Calculated properties

Mg_5/RuO2(110) (clean surface), lowest-energy isomer identified, without surface reaction; DFT-PBEsol (remark: the same calculation in r2SCAN+rVV10 missed its lab check; a larger cell may hold a lower, longer shape; rests on an intact structure that is metastable against reacting with the surface; the slab's magnetism may be an artefact); cluster binding energy per atom vs. separated adatoms on the surface (positive = bound): -0.05 eV; E_detach (one atom to an isolated adatom): -0.60 eV; energy per atom relative to the bulk metal: -1.24 eV; binding energy per atom relative to free atoms (positive = bound): 2.96 eV; ΔE of fission into supported clusters of size 3 and 2: -0.67 eV
gaseous SbCl2(NiPr2), name: dichloro(diisopropylamido)antimony; G0W0@ωB97X-D3(BJ)//ωB97X-D3(BJ); ionisation energy of occupied level 1, counted from the highest, degenerate levels grouped: 8.6 eV
clean monoclinic HfO2(-111) slab, Sn atom (in C6H18N3Sn; bonded to 3 N, and to 2 O of the surface) of the adsorbed product of the step Sn(NMe2)4 → Sn(NMe2)3* + NMe2*, at a coverage of 0.76/nm²; r2SCAN on r2SCAN+rVV10 geometries (remark: the product may have lower forms); Bader effective charge of tin in the ground state: 2.19 e; Bader charge of Sn with the core hole (hole charge included): 2.38 e; gain in QTAIM electron population of the adsorbate due to the core hole (exaggerates the charge transfer): 0.30
amorphous indium gallium zinc oxide with an atomic ratio of In:Ga:Zn = 10:1:1, O atom (bonded to 3 In and 1 Zn; 3.52 Å from the defect) at interstitial H (charge +1; as a hydroxyl; nearest metals Ga at 2.4 Å, In at 2.6 Å, In at 2.8 Å, In at 2.9 Å and Zn at 3.2 Å); LAK on r2SCAN geometries (remark: such values missed their lab check; a learned potential made the glass; includes a lasting rearrangement of the glass); electric quadrupole coupling constant C_Q of the O-17 nucleus: -2.22 MHz
α-Al2O3 [R-3c], Ir on Al's site, charge +2, spin 1, about C1 symmetry, nucleus: O with 1 Ir at 1.87 Å and 3 Al at 1.92 to 2.12 Å, 1.87 Å from the atom with the most spin; PBEsol on HSE06 geometries; a_iso(¹⁷O): -4.59 MHz; anisotropic part b of the ¹⁷O hyperfine interaction (A∥ = a_iso + 2b): 10.5 MHz; electric quadrupole interaction constant eQV_zz/h of O-17: -3.37 MHz; Voronoi spin population of the atom: 0.259 electrons
bare Cu(110), ordered monolayer of the phosphonic acid C6H7O3P (R-PO(OH)2 → RPO3H* + ½ H2, R = phenyl), 4.46 molecules per nm², 2 per cell; optB88-vdW on rev-vdW-DF2 geometries (remark: not checked against measurements; noisy by about 0.05 eV); φ (uncoated substrate): 4.74 eV
decomposition of Si3H8* to SiH3SiH2* + SiH3* on t-MoSi2(112) with Si termination and a precoverage of 5.6 I/nm², 1.24 nm² surface supercell; RPBE//rev-vdW-DF2 (remark: not checked against measurements; the surface itself rearranges; the layer rearranges into a higher form than its reference, and a lower one may exist; the search may have missed a lower arrangement of the layer); ΔE of reaction with adsorbates at infinite separation: 1.33 eV
the reaction SiHC(CH3)(NCH3)2* → SiC(CH3)(NCH3)2* + H* on Co(0001); harmonic transition-state theory on optB88-vdW//rev-vdW-DF2 (remark: the same calculation in rev-vdW-DF2 missed its lab check on barriers); log10 k_fwd (s⁻¹) at 200 °C: 12.5; log10 k_fwd (s⁻¹) at 300 °C: 12.6; log10 k_fwd (s⁻¹) at 400 °C: 12.7; log10 of the site-normalized backward rate constant in s⁻¹ at unit coverages, 300 °C: 5.5
amorphous In-Ga-Zn oxide (In:Ga:Zn = 2:3:1), O atom (bonded to 1 In and 2 Ga; 2.56 Å from the defect) at an O vacancy holding one H (charge +1; as H on metal; the missing O was bonded to 2 In and 1 Ga; nearest metals Ga at 1.9 Å, In at 1.9 Å, In at 2.5 Å, Ga at 2.9 Å and Zn at 3.0 Å); DFT-r2SCAN (remark: not checked against measurements; a learned potential made the glass; without the cell's charged background, about 0.2 eV higher per unit of positive charge; with the core hole its sign may differ); initial-state contribution to the O 1s binding energy shift from the average over O atoms in the defect-free film: 0.26 eV; O 1s BE shift (initial state only, same atom, defective minus pristine): 0.55 eV
free-standing (001) slab of polar orthorhombic (Pca21) ZrO2 with 6 cation layers, P ∥ c, 1×2 supercell of area 53 Å², 2 OH⁻/H⁺ adsorbate pairs on the +/− polar faces, 1 Mg on Zr sites plus 1 V_O, dopants in the first cation layer at the − face; one-shot HSE06 on r2SCAN+rVV10 orbitals and geometries (remark: not checked against measurements); solution energy of Mg taking up rock-salt MgO and giving off monoclinic ZrO2: -0.120 eV per Mg
Si2CN4 [Aea2], C-site Re (Re_C); DD-RSH-CAM (remark: spin-orbit coupling matters here, and is left out; less sure for a partly filled d or f shell; a charge may not be stable; an unsure finite-size correction; the carriers may be the host's own); (-5/-3) transition level above the valence band: 7.21 eV; (-5/-3) transition level below the conduction band: 0.25 eV
hydroxylated m-ZrO2(-111) slab with 4.5 bridge-bonded OH per nm² of surface, Si atom (bonded to 2 H and N, and to 2 O of the surface) of intact adsorbed SiH3(NiPr2), at a coverage of 0.75/nm²; HSE06 ΔSCF on r2SCAN+rVV10 geometries (remark: not checked against measurements; a bond of the surface opens); Si 2p3/2 core-electron binding energy shift (ΔCEBE) relative to Si attached to 3 H and N in an isolated SiH3(NiPr2) molecule: -0.88 eV
amorphous In-Ga-Zn oxide (In:Ga:Zn = 3:1:1), O atom (bonded to 2 In and 2 Ga at 1.90 to 2.62 Å), defect-free, quenched sample 7; LAK on r2SCAN geometries (remark: such values missed their lab check; a learned potential made the glass); electric quadrupole coupling constant C_Q of the O-17 nucleus: 4.58 MHz
short-circuited thin-film capacitor of (001)-oriented P4mm BaTiO3 contacted by the SrO planes of two SrRuO3(001) electrodes, 17 cation planes thick, ending in TiO2, cubic perovskite SrRuO3 strained to fit the film, abrupt single-domain model, with Al in place of all the outermost cations at its top interface, polarized toward the top interface, reached by spontaneous reversal from the opposite polarity; RPBE on r2SCAN+rVV10 geometries (remark: not checked against measurements; sensitive to spin); shift of the top interface's electron barrier from the stoichiometric interface's (with the stoichiometric capacitor polarized the opposite way): 0.16 eV
the second transition state in the aqueous cleavage of the Mo-O bond of MoO2(OH)-OMoO2OH (a cluster model of MoO3) by HF2⁻, no further explicit waters, etchant at 1 mol/L, a path on which the metal first binds the new group; at this point: Mo-F forms, Mo-O breaks and H transfer; ωB97M-V/SMD//B3LYP-D4; Wiberg bond index (WBI) for the Mo-O bond to the departing group: 0.18; partial charge on the central Mo from IAO population analysis: 1.92 e; IAO charge on the leaving O: -0.74 e; Wiberg bond order of the Mo–F bond being formed: 0.15
gaseous MoF3Cl3, name: trichlorotrifluoromolybdenum; G0W0@ωB97X-D3(BJ)//ωB97X-D3(BJ) (remark: not checked against measurements); ionisation energy of occupied level 1, counted from the highest, degenerate levels grouped: 11.8 eV; ionisation energy of occupied level 2, counted from the highest, degenerate levels grouped: 12.4 eV; ionisation energy of occupied level 3, counted from the highest, degenerate levels grouped: 12.5 eV; ionisation energy of occupied level 4, counted from the highest, degenerate levels grouped: 12.8 eV; ionisation energy of occupied level 5, counted from the highest, degenerate levels grouped: 12.8 eV; ionisation energy of occupied level 6, counted from the highest, degenerate levels grouped: 13.9 eV